Calculated properties

Crystal & Symmetry & System & Method & Remark & Result \\
\hline
CdI2-type SnSe$_{2}$ & - & shear strain of +3.6% between the [1-100] and [0001] directions & r²SCAN+D3(BJ) & without LO-TO splitting & highest phonon wavenumber at q = 0 (without LO–TO splitting) 251 cm^-1 \\
zinc-blende GaSb & F-43m & -4.5% biaxial strain in the (111) plane, other dimensions held & CHGNet 0.3.0+D3(BJ) (machine-learned potential) & - & softest optical mode frequency at q = 0 (negative if unstable) 159.8 cm^-1 \\
Mn$_{2}$Ta$_{2}$O$_{7}$ & Fd-3m & AFM, alternating (001) planes & DFT (PBEsol) & - & calculated minimum direct band gap 1.895 eV \\
MgSn$_{5}$O$_{6}$ & P4mm & - & PBE+D3(BJ) & - & V/N 17 Å³ per atom \\